Simulation summary

[ωB97M-V/SMD//B3LYP-D4] first intermediate in silicon nitride etching by aqueous H₃PO₄, modeled as Si-N cleavage in the Si(NH₂)₂(OH)-NHSiH₃ cluster, 1 further explicit water, etchant at 1 mol/L, associative path; at this point: adduct: Wiberg bond order (WBO) of the silicon–nitrogen bond to the leaving group = 0.81, IAO atomic charge at the Si centre = 1.80 e, IAO atomic charge on the departing N atom = -1.18 e